Computed values

HSE06 run on tetragonal FePd2Zn (P4/mmm), (110) surface, 7.8 Å film finished: density of states within about 0.2 eV of the Fermi energy = 0.216 states/eV per atom, spin polarization around the Fermi energy = -36.66 %, largest on-site spin moment = 3.509 Bohr magnetons